Calculated properties

Crystal, Case, Theory, Remark, "std. dev. of formation energy over sites, q = +1 [eV]"
oxygen vacancy occupied by one hydrogen atom in low-density amorphous InGaZnO4 (ρ = 5.24 g/cm³), "Fermi level at the conduction band minimum, against ½O2 and ½H2", HSE06 hybrid DFT, a learned potential made the glass; not checked against measurements, 0.32